First-principles data

| compound | functional | largest long-lived d-shell local moment in the paramagnetic state [μB] | largest unscreened (instantaneous) d-shell local moment [μB] |
|---|---|---|---|
| L12 Ni$_3$Fe | PBEsol+DMFT | 2.525 | 2.747 |